First-principles data

* ZnPtHf (space group P-62m): DFT-r2SCAN density of states within about 0.4 eV of the Fermi level 0.549 states/eV per atom, highest zone-centre vibration of the computed cell 203.7 cm⁻¹